Calculated properties

Compound, Space group, System, Theory, Remark, Result
GaAuS₂, R-3m, -, SevenNet-0 (machine-learned potential), -, elastic modulus C44 8.83 GPa; Poisson's ratio (Hill) 0.353
L12 Ru₃Nb, -, "Pd at the Ru position, on 1 of 24 sublattice sites", DFT (r2SCAN), -, a 3.873 Å; average of the 12 shortest interatomic distances from the doping site 2.761 Å; ΔV_atom/V_atom 0.154 %
Al₂ZnPt₅, Cmmm, "neutral vacant Zn site, simulation box of 32 atoms", HSE03, -, density of states within about 0.4 eV of the Fermi energy 0.275 states/eV per atom
Bi₂GaIn, I-42d, -, DFT (r2SCAN), -, heat of formation 0.0 eV/atom
IrSr₅Ba₄, I4/mmm, "neutral Sr self-interstitial, simulation box of 30 atoms", DFT (r2SCAN), -, density of states within about 0.4 eV of the Fermi energy 1.104 states/eV per atom
Mn3Ge2, R-3m, -, DFT-PBEsol, -, transverse elastic wave velocity in the polycrystal 3.010 km/s; Debye temperature ΘD from the average sound velocity 427.4 K
ReO3-type titanous fluoride, -, "O at the F position, on 1 of 24 sublattice sites", DFT (r2SCAN), -, density of states within about 0.4 eV of the Fermi energy 0.382 states/eV per atom; spin polarisation near the Fermi level 99.64 %; M_tot per cell 7 μ_B; highest spin magnetic moment among all atomic sites 0.813 μ_B
SnGe₂Si₃N₈, R-3m, "neutral vacant N site (next to 1 Ge and 3 Si), simulation box of 28 atoms", hybrid DFT (HSE06), -, calculated largest energy gap near the Fermi level 1.104 eV; calculated HOMO-LUMO gap 0.000 eV
tritin tetraoxide, P2₁/c, "2D sheet, thickness 1 layer", BEEF-vdW, -, electron band mass 0.75 m_e
MoTiSi₃C₅, P3m1, "Nb at the Ti position, on 1 of 4 sublattice sites", DFT (r2SCAN), -, a 3.133 Å; c-axis length 13.48 Å; average of the 4 shortest interatomic distances from the doping site 2.042 Å; ΔV_atom/V_atom 0.435 %
H2MnSeO5, C2/c, "neutral Mn-on-Se antisite, 36-atom cell", DFT-PBEsol, not the ground state, M_tot per cell 21 μ_B; highest spin magnetic moment among all atomic sites 4.017 μ_B
Al₂In₆P₅Sb₃, Pm, "neutral vacant P site (site 4 of 5), 32-atom supercell, elemental reference states", vdW-DF3-opt1, doubtful, ΔEf 1.8 eV
ZnAgTe₂, I-42d, -, DFT (r2SCAN), -, a 6.279 Å; c-axis length 12.05 Å; mass density 5.990 g/cc; mean nearest-neighbour distance 2.657 Å; shortest interatomic distance 2.630 Å
YCu3Al2, P6/mmm, -, DFT (r2SCAN), -, density of states within about 0.4 eV of the Fermi energy 0.421 states/eV per atom
ZnNiBaAs₂, I-4m2, -, hybrid DFT (HSE06), -, calculated VBM–CBM gap 0.0 eV
Y4IrIn, F-43m, "Pd substituting for Ir, 1 in 4", hybrid DFT (HSE06), -, density of states within about 0.4 eV of the Fermi energy 0.631 states/eV per atom
WNb₄Ge₃, I4/mcm, "(100) slab, 10.0 Å slab", DFT (r2SCAN), -, vacuum work function 4.2 eV
Sn₂La₆Te₃S, P-1, "neutral H at an interstitial site, 36-atom supercell, elemental reference states", hybrid DFT (HSE06), doubtful: it includes the strain energy of another functional's geometry, ΔEf -0.3 eV
Ti2Pt3Zn2, R-3m, "(10-11) surface, 11.2 Å film", DFT (LDA), doubtful: it includes the strain energy of another functional's geometry, surface energy 2.0 J m-2
MoNbSe₃Te, P-3m1, "Bi at the Se position (site 3 of 3), on 1 of 18 sublattice sites", rVV10, -, density of states within about 0.4 eV of the Fermi energy 0.622 states/eV per atom
ZnPt₄La, F-43m, "neutral vacant La site, simulation box of 24 atoms", hybrid DFT (HSE06), -, density of states within about 0.4 eV of the Fermi energy 0.519 states/eV per atom
Sc3Cu2Ga3, Cmcm, "Ge substituting for Ga (10-fold site), 1 in 18", DFT (r2SCAN), -, a 4.111 Å; lattice constant b 9.886 Å; c-axis length 13.60 Å; average of the 10 shortest interatomic distances from the doping site 2.770 Å; ΔV_atom/V_atom -0.083 %
Rh₂PbSnBa₂Ge₄, Amm2, -, DFT-PBEsol, -, density of states within about 0.4 eV of the Fermi energy 0.418 states/eV per atom; Hill-averaged shear modulus GH 37.62 GPa; E_Hill 97.68 GPa; highest Γ-point phonon frequency of the simulation cell 219.5 1/cm; mixing energy relative to BaSnRhGe₂ and BaPbRhGe₂ in the I4mm structure -0.447 meV atom⁻¹; Poisson's ratio (Hill) 0.298
chalcopyrite CuBSe2, I-42d, "(110) surface, 9.3 Å film", DFT (r2SCAN), -, surface energy 0.3 J m-2